Computed values

SCAN+rVV10 predicts that the (11-20) surface of Au2GeSb (R-3m) (4.0 Å film) (remark: doubtful) has a work function of 4.5 eV. HSE predicts that the MoSiTa (010) surface (Ima2) (film 12.0 angstroms in thickness) has a calculated band gap of 0.0 eV. PBEsol+DMFT gives MnAuZn6 (P4/mmm) a largest lasting moment of a d shell in the paramagnet of 2.715 μB and a largest instantaneous moment of a d shell of 2.984 μB. GGA-PBEsol gives the (100) surface of NdZnAsO (P4/nmm) (4.0 Å film) a magnetic moment of 0.8 μB per atom. MACE-MPA-0 (machine-learned potential) predicts that Al6PAs5 (C2) has a formation energy of -0.5 eV per atom. PET-OMat-S (machine-learned potential) gives a neutral vacancy on the Co sublattice (V_Co) (next to 3 Ag, 6 Co and 3 Cu) in Ag2Co2Cu (R3m) (35-atom supercell, referenced to the pure elements) a formation energy of 0.7 eV. HSE gives the (110) surface of TiV2 (I4/mmm) (4.3 Å film) a work function of 4.4 eV. GGA-PBEsol predicts that a neutral vacancy on the N sublattice (V_N) (site 2 of 3) in AsB6N3P2 (P3m1) (48-atom supercell, referenced to the pure elements) (remark: doubtful: the cell, or its vacuum, may be too small for this result) has a formation energy of 3.1 eV.